r2SCAN+rVV10//rev-vdW-DF2 gives the reaction H2* → 2 H* on Cl-precovered (8.1 nm⁻²), Si-terminated tetragonal MoSi2(112) (supercell area of 1.24 nm²) (remark: the same calculation in rev-vdW-DF2 missed its lab check on clean surfaces' barriers; the surface itself rearranges; the layer rearranges into a lower form than its reference; the layer has a lower arrangement that the search missed; counts from the reactant's rearranged layer; may include a further rebuilding of the surface; DFT didn't follow the whole path) a transition-state energy relative to the adsorbed reactant of 0.69 eV. optB88-vdW//rev-vdW-DF2 predicts that the elementary step *SiBrI2 → *SiI2 + *Br over Sc/Si-terminated ScSi(010) (lattice parameters ordered c < a < b) (remark: the same calculation in rev-vdW-DF2 missed its lab check; the saddle is mainly another motion than the bond's breaking; a reactant or product has no intact minimum; further bonds break past the saddle) has a transition-state energy relative to the adsorbed reactant of 0.02 eV. r2SCAN+rVV10//rev-vdW-DF2 predicts that the reaction CH3OH* → CH3* + OH* on Ir(211) precovered with 1.6 hfac per nm² (1.82 nm² cell, hfac: hexafluoroacetylacetonate) (remark: the same calculation in rev-vdW-DF2 missed its lab check on clean surfaces' barriers) has a transition-state energy relative to the adsorbed reactant of 1.74 eV and an E_a of the reverse step, with the products adsorbed apart as the reference of 2.46 eV. RPBE//rev-vdW-DF2 predicts that CH3OH* → CH2OH* + H* on Ru(0001) precovered with 5.9 Cl/nm² (supercell area of 1.02 nm²) has a transition-state energy relative to the adsorbed reactant of 1.10 eV, an E_a of the reverse step, with the products adsorbed apart as the reference of 0.63 eV and a difference in gas-referenced transition-state energy between the covered and clean surfaces (covered − clean) of 0.19 eV. rev-vdW-DF2 predicts that the reaction H2* → 2 H* on Ni-terminated δ-Ni2Si(100) (axes b < a < c) precovered with 11.5 H per nm² (1.05 nm² cell) (remark: this method missed its lab check on clean surfaces' barriers) has a transition-state energy relative to the adsorbed reactant of 0.54 eV, an E_a of the reverse step, with the products adsorbed apart as the reference of 0.10 eV, an E_TS − E(gas-phase reactant) of 0.27 eV and a difference in gas-referenced transition-state energy between the covered and clean surfaces (covered − clean) of 0.41 eV. optB88-vdW//rev-vdW-DF2 gives the reaction Rh(hfac)(CO)2* → Rh(CO)2* + hfac* on Rh(111) precovered with 5.7 CO per nm² (1.57 nm² cell, hfac: hexafluoroacetylacetonate) (remark: the same calculation in rev-vdW-DF2 missed its lab check on clean surfaces' barriers; the barrier may be too high, as the path starts above the reactants' lowest state) a transition-state energy relative to the adsorbed reactant of 0.98 eV, an E_TS − E(gas-phase reactant) of -1.71 eV and a difference in gas-referenced transition-state energy between the covered and clean surfaces (covered − clean) of 0.80 eV. r2SCAN+rVV10//rev-vdW-DF2 gives the reaction Al(N(CH3)2)(Me-amd)* → Al(Me-amd)* + N(CH3)2* on Al/Cu-terminated θ-CuAl2(101) (Me-amd: N,N'-dimethylacetamidinate) (remark: the same calculation in rev-vdW-DF2 missed its lab check) a transition-state energy relative to the adsorbed reactant of 0.83 eV. rev-vdW-DF2 predicts that SiCl4* → SiCl3* + Cl* on Ru/Si-terminated RuSi(110) (CsCl-type) with 12.3 O per nm² already adsorbed (supercell area of 0.97 nm²) (remark: this method missed its lab check on clean surfaces' barriers; the surface itself rearranges; the layer rearranges into a lower form than its reference; an adsorbed state may be short-lived; the layer has a lower arrangement that the search missed; counts from the reactant's rearranged layer; the search may have missed a lower arrangement of the layer; may include a further rebuilding of the surface; only an estimate, as no saddle converged; DFT didn't follow the whole path) has a transition-state energy relative to the adsorbed reactant of 2.14 eV. rev-vdW-DF2 gives SiClCH3* dissociation to SiCH3* + Cl* on the CoSi2(110) surface exposing both Co and Si (remark: this method missed its lab check) a transition-state energy relative to the adsorbed reactant of 0.23 eV. rev-vdW-DF2 gives the reaction Ni(tmeda)Cl* → NiCl* + tmeda* on Al-terminated Ni2Al3(10-11) (tmeda: tetramethylethylenediamine) (remark: this method missed its lab check; the saddle is mainly another motion than the bond's breaking) a transition-state energy relative to the adsorbed reactant of 0.62 eV. optB88-vdW//rev-vdW-DF2 predicts that the dissociation of adsorbed (CH3)3CNH2 into adsorbed CH3C(CH2)(CH3)NH2 and H on CH2CHCHCH2-precovered Mo(110) (1.8 CH2CHCHCH2 per nm²) (supercell area of 1.12 nm²) (remark: the same calculation in rev-vdW-DF2 missed its lab check on clean surfaces' barriers; the layer has a lower arrangement that the search missed) has a transition-state energy relative to the adsorbed reactant of 0.70 eV and a difference in gas-referenced transition-state energy between the covered and clean surfaces (covered − clean) of 0.14 eV. RPBE//rev-vdW-DF2 predicts that Pt(CH2CHCH2)2* scission to Pt(CH2CHCH2)(CH2CHCH)* + H* on Si-terminated PtSi (011) (axis convention b < a < c) precovered by 17.7 Pt nm⁻² (supercell area of 1.58 nm²) (remark: the surface itself rearranges; DFT didn't follow the whole path) has a transition-state energy relative to the adsorbed reactant of 1.44 eV.